Computed values

1. monoclinic GeSi2O6 in No. 5, (010)-plane biaxial strain: +2.4%: rigid-ion Morse (force field) volume 14.4 Å³/atom
2. Ga2Al3N5 in I-4m2, at 6 GPa: TPSS electron effective mass 0.26 m_e
3. tetragonal AlCoTi2 in No. 123: PBEsol density of states within about 0.2 eV of the Fermi level 1.211 states/eV per atom, mean Fermi velocity 1.796 10⁵ m/s, spin polarisation near the Fermi level 6.74 %, largest spin moment on one atom 0.265 μB
4. rhombohedral Li2Na2SSe in No. 160: HSE06@PBE theoretical smallest direct gap 3.604 eV
5. orthorhombic Sn2Cu3Ag3 in No. 25, (100)-plane biaxial strain: -0.5%: PBEsol volume 16.1 Å³/atom
6. monoclinic Al2PAs in No. 6: PET-OMat-S (machine-learned potential) formation energy -0.55 eV/atom
7. monoclinic Co2Ca3Si4O14 in No. 8: r2SCAN magnetic moment 0.00 μB/atom
8. orthorhombic FePdLaGe2 in No. 22, (001)-plane biaxial strain: -1.6%: PBEsol lattice constant a 5.885 Å, lattice constant b 5.902 Å, lattice constant c 10.36 Å, density 8.245 g/cm³, mean distance to the nearest neighbour 2.601 Å, shortest distance from Ge to its first shell of neighbours 2.447 Å
9. monoclinic GaAlO3 in No. 8: PBE (remark: doubtful) hole mass (harmonic mean over directions) 3.072 m_e
10. rhombohedral PbAl2SrO6 in No. 155: PBEsol formation energy -2.41 eV/atom
11. tetragonal LiNaI6O16 in No. 81, pressure: 10 GPa: PET-OMat-S (machine-learned potential) volume 12.7 Å³/atom
12. hexagonal manganous sulfide in No. 194, +1.12% shear deformation between [1-100] and [0001]: PBE mean distance to the nearest neighbour 2.520 Å, shortest distance from Mn to its first shell of neighbours 2.518 Å, longest distance from Mn to its first shell of neighbours 2.545 Å
13. monoclinic VWO4 in No. 14, non-spin-polarized: PBE lattice constant a 5.543 Å, lattice constant b 4.810 Å, lattice constant c 5.560 Å, density 7.745 g/cm³, mean distance to the nearest neighbour 1.968 Å
14. monoclinic In7N2P3As2 in No. 8, (010)-plane biaxial strain: -0.5%: PBEsol longest distance from As to its first shell of neighbours 2.630 Å, strain normal to the (010) plane 0.388 %
15. OsRh3B8 in Amm2: r2SCAN volume 9.2 Å³/atom
16. Zr2PbSi3 in C2/m: PET-OMat-S (machine-learned potential) (remark: without LO-TO splitting) highest zone-center phonon 375 cm-1
17. Sn3GeSSe2Te, sheet, in the unit cell of Pb3GeSSe2Te: HSE06 theoretical smallest direct gap 1.414 eV
18. tetragonal Sn2GeSi in No. 115, (001)-plane biaxial strain: +1%: PBE+D3 theoretical band gap 0.00 eV
19. tetragonal ZnAgPt6 in No. 123, uniaxial strain ∥ [100]: +1%, transverse dimensions constant: PBEsol density of states within about 0.2 eV of the Fermi level 0.791 states/eV per atom, energy relative to the unstrained cell 1.384 meV/atom, uniaxial stress, positive in tension 2.971 GPa
20. hexagonal dipalladium silicide in No. 189, (0001)-plane biaxial strain: -1%: r2SCAN density of states within about 0.2 eV of the Fermi level 0.206 states/eV per atom, energy relative to the unstrained cell 1.510 meV/atom, mean in-plane stress, positive in tension -1.936 GPa
21. SnGeBi4S8, sheet: GLLB-SC theoretical smallest direct gap 1.505 eV
22. trigonal WMnSb2 in No. 164, pressure: 4.5 GPa: PBE change in volume -6.867 %
23. trigonal elemental selenium in No. 154, (0001)-plane biaxial strain: +0.8%: PBEsol+D3 energy relative to the unstrained cell 0.524 meV/atom, mean in-plane stress, positive in tension 0.411 GPa
24. hexagonal zinc silicon nitride in No. 187: PBE+D3(BJ) lowest optical phonon at the zone centre (negative if imaginary) -223.5 cm⁻¹
25. Al2NP in P3m1: PET-MAD-S 1.6 (machine-learned potential) formation energy -0.82 eV/atom
26. monoclinic hafnium zirconate in No. 11, -0.5% uniaxial strain parallel to [100]: PBEsol electron effective mass 0.80 m_e
27. Ga3Al2As4Sb in R3m: PET-OMat-S (machine-learned potential) (remark: without LO-TO splitting) highest zone-center phonon 350 cm-1
28. tetragonal IrCo in No. 129, P4/nmm chemical order, 50% hetero-pairs: PBE magnetic moment 0.71 μB/atom
29. monoclinic B6N5P in No. 8, (010)-plane biaxial strain: +1%: r2SCAN (remark: doubtful) hole mass (harmonic mean over directions) 0.318 m_e
30. orthorhombic ZnMgSeTe in No. 25, (001)-plane biaxial strain: +1.5%: PET-OMat-S (machine-learned potential) energy relative to the unstrained cell 2.054 meV/atom, mean in-plane stress, positive in tension 0.756 GPa
31. AsVSe4 in P-6m2: PBE+D3(BJ) volume 20.9 Å³/atom
32. tetragonal TiZrSr2O6 in No. 123: SevenNet-0 (machine-learned potential) formation energy -3.18 eV/atom